First-principles data

1. AlFeLa2O6 in No. 123, at 20 GPa: r²SCAN calculated bandgap energy 0.00 eV
2. LuTaO4 in P-4m2: PBE calculated bandgap energy 2.15 eV